Compound; Case; Theory; Remark; Result
a-Si3N4 slab terminated by NH2 (4.3 nm⁻²) and NH (4.3 nm⁻²); "reaction N-H* + Hf(NEtMe)4 → N-Hf(NEtMe)3* + HNEtMe (Hf(NEtMe)4 = tetrakis(ethylmethylamido)hafnium) at a full inhibitor layer of acetylacetone (enol) (bound by Hacac + NH2* → C5H7O2* + NH3; 3.4 per nm²), less one molecule per cell,, in-plane cell area 1.16 nm²"; r²SCAN+rVV10; "not checked against measurements; from a constrained structure, not a true saddle; its edge-sharing tetrahedra may be unusually reactive; one patch of a glass that a learned potential made; the slab has a lower form"; "E_TS relative to the separated reactants 1.44 eV; shift of the transition-state energy by the inhibitor, inhibited less uninhibited surface, each at its best site 2.21 eV"
a-Al2O3 slab with 7.2 surface OH per nm²; "reaction O-[C4H12NSi]* + Hf(NMe2)4 → O-Hf(NMe2)3* + [C4H12NSi]NMe2 (Hf(NMe2)4 = tetrakis(dimethylamido)hafnium) at a full inhibitor layer of bis(dimethylamino)dimethylsilane (bound by SiMe2(NMe2)2 + H* → SiC4H12N* + C2H7N; 1.8 per nm²), less one molecule per cell,, in-plane cell area 1.11 nm²"; HSE06-D3(BJ)//r²SCAN+rVV10; "not checked against measurements; from a constrained structure, not a true saddle; one patch of a glass that a learned potential made; the slab has a lower form"; E_TS relative to the separated reactants 0.19 eV
bare Mo(110); "reaction GaMe3 → GaMe2* + Me* (GaMe3 = trimethylgallium) at a full inhibitor layer of (dimethylamino)trimethylsilane (bound by SiMe3(NMe2) → SiC5H14N* + ½ H2; 2.0 per nm²), less one molecule per cell,, 1.54 nm² cell"; rev-vdW-DF2//r²SCAN+rVV10; "not checked against measurements; from a constrained structure, not a true saddle; the true top may be higher"; "E_TS relative to the separated reactants -1.39 eV; transition-state energy relative to the adsorbed state 0.27 eV"
bare Ru(0001); "reaction [C4H9S]* + HfCp2Cl2 → Cl* + [C4H9S]Hf(C5H5)2Cl (HfCp2Cl2 = dichlorobis(cyclopentadienyl)hafnium) at a full inhibitor layer of butanethiol (bound by BuSH → C4H9S* + ½ H2; 5.7 per nm²), less one molecule per cell,, 1.57 nm² cell"; rev-vdW-DF2//r²SCAN+rVV10; "not checked against measurements; a higher saddle may lie on the way; from a constrained structure, not a true saddle"; "E_TS relative to the separated reactants 2.91 eV; transition-state energy relative to the adsorbed state 3.45 eV"
vitreous HfSiO4; reaction Si-O + H2O → Si-OH + H-O of one molecule with one Si-O bond, minimum over the sampled bonds of this type; r²SCAN+rVV10; "barely checked against measurements; a learned potential made the glass; probably about 0.2 eV too low, to judge by coupled cluster on molecules; the search is unsure in glasses with a metal; the attacked bond doesn't fully break"; transition-state energy relative to the gas-phase molecule and pristine glass -0.43 eV
clean TiN(100); "reaction [C4H10O3Si]H* + Ru(EtCp)2 → [C4H10O3Si]Ru(EtCp)* + EtCpH (Ru(EtCp)2 = bis(ethylcyclopentadienyl)ruthenium) at a full inhibitor layer of butyltrihydroxysilane (bound by Si(nBu)(OH)3 → SiC4H11O3* + ½ H2; 5.6 per nm²), less one molecule per cell,, in-plane cell area 1.78 nm²"; r²SCAN+rVV10; "not checked against measurements; from a constrained structure, not a true saddle"; "E_TS relative to the separated reactants 5.48 eV; transition-state energy relative to the adsorbed state 6.14 eV"
a-Ta2O5 slab with 4.7 surface OH per nm²; "reaction Ru(tmm)(CO)3 → Ru(tmm)(CO)2* + CO (Ru(tmm)(CO)3 = tricarbonyl(trimethylenemethane)ruthenium) at a full inhibitor layer of acetic acid (bound by AcOH + OH* → C2H3O2* + H2O; 3.9 per nm²), in-plane cell area 1.27 nm²"; rev-vdW-DF2//r²SCAN+rVV10; "not checked against measurements; an unconfirmed saddle; one patch of a glass that a learned potential made; the reference layer relaxed to a lower form; the slab has a lower form"; "E_TS relative to the separated reactants 1.15 eV; transition-state energy relative to the adsorbed state 1.80 eV; shift of the transition-state energy by the inhibitor, inhibited less uninhibited surface, each at its best site 0.27 eV"
clean Cu(111) surface; "reaction Ru(tmm)(CO)3 → Ru(tmm)(CO)2* + CO* (Ru(tmm)(CO)3 = tricarbonyl(trimethylenemethane)ruthenium) at a full inhibitor layer of 2,2,6,6-tetramethyl-3,5-heptanedione (enol) (bound by Hthd → C11H19O2* + ½ H2; 1.3 per nm²), less one molecule per cell,, in-plane cell area 1.48 nm²"; optB88-vdW//r²SCAN+rVV10; "not checked against measurements; an unconfirmed saddle; the inhibitors move aside, over an unknown barrier"; "E_TS relative to the separated reactants -0.25 eV; transition-state energy relative to the adsorbed state 0.49 eV; shift of the transition-state energy by the inhibitor, inhibited less uninhibited surface, each at its best site -0.21 eV"
amorphous SiO2 with 4.1 OH per nm²; "reaction O-H* + Mo(cht)(CO)3 → O-Mo(CO)3(cht·H)* (Mo(cht)(CO)3 = tricarbonyl(cycloheptatriene)molybdenum) at a full inhibitor layer of trimethoxy(propyl)silane (bound by Si(nPr)(OMe)3 + H* → SiC5H13O2* + CH4O; 2.8 per nm²), 1.45 nm² cell"; HSE06-D3(BJ)//r²SCAN+rVV10; "not checked against measurements; from a constrained structure, not a true saddle; one patch of a glass that a learned potential made; the slab has a lower form"; "E_TS relative to the separated reactants 2.51 eV; transition-state energy relative to the adsorbed state 3.14 eV; shift of the transition-state energy by the inhibitor, inhibited less uninhibited surface, each at its best site 2.54 eV"
hydroxylated monoclinic ZrO2 (-111) surface with a bridging OH density of 4.5 nm⁻²; reaction O-H* + MoCp2H2 → O-MoH2(C5H5)* + CpH (MoCp2H2 = bis(cyclopentadienyl)dihydridomolybdenum), in-plane cell area 1.33 nm²; rev-vdW-DF2//r²SCAN+rVV10; r2SCAN+rVV10 missed its lab check on barriers; E_TS relative to the separated reactants 0.70 eV
a-TiO2 slab with 4.1 surface OH per nm²; "reaction [C6H6N]* + Ru(tmm)(CO)3 → [C6H6N]Ru(tmm)(CO)2* + CO (Ru(tmm)(CO)3 = tricarbonyl(trimethylenemethane)ruthenium) at a full inhibitor layer of aniline (bound by aniline + OH* → C6H6N* + H2O; 2.7 per nm²), in-plane cell area 1.46 nm²"; r²SCAN+rVV10; "not checked against measurements; an unconfirmed saddle; one patch of a glass that a learned potential made"; "E_TS relative to the separated reactants 1.10 eV; transition-state energy relative to the adsorbed state 2.02 eV"
a-HfO2 slab with 6.7 surface OH per nm²; "reaction O-H* + HfCp2Me2 → O-Hf(C5H5)2Me* + CH4 (HfCp2Me2 = bis(cyclopentadienyl)dimethylhafnium) at a full inhibitor layer of aniline (bound by aniline + OH* → C6H6N* + H2O; 4.2 per nm²), less one molecule per cell,, in-plane cell area 1.19 nm²"; HSE06-D3(BJ)//r²SCAN+rVV10; "not checked against measurements; one patch of a glass that a learned potential made"; "E_TS relative to the separated reactants 1.33 eV; transition-state energy relative to the adsorbed state 2.19 eV; shift of the transition-state energy by the inhibitor, inhibited less uninhibited surface, each at its best site 1.81 eV"
clean W(110) surface; "reaction [S]* + SiH2I2 → I* + [S]SiH2I* at a full inhibitor layer of butanethiol (bound by BuSH → C4H9* + S* + ½ H2; 2.7 per nm²), in-plane cell area 1.48 nm²"; rev-vdW-DF2//r²SCAN+rVV10; not checked against measurements; "E_TS relative to the separated reactants -0.03 eV; transition-state energy relative to the adsorbed state 0.52 eV; ΔE, separated reactants → adsorbed products -0.38 eV; net reaction energy with reactants and products at infinite separation 3.24 eV"
hydrogenated a-SiCN containing 21 atom % H (Si46N32C26H28 supercell); reaction Si-C + H2O → Si-OH + H-C of one molecule with one Si-C bond, at one 1.91 Å Si–C linkage selected for a low-energy final state, target Si bonded to 2 N and 2 C, leaving C to 1 H and 3 Si, with Si–C–X angles of 84°, 114° and 122°; rev-vdW-DF2 on r²SCAN+rVV10 geometries; "barely checked against measurements; the glass is a bond-switching model; this glass's gap and easiest reactions may be those of defects; probably about 0.2 eV too low, to judge by coupled cluster on molecules"; "transition-state energy relative to the gas-phase molecule and pristine glass 0.97 eV; barrier height from the molecule's lowest-energy configuration adjacent to the bond 1.60 eV"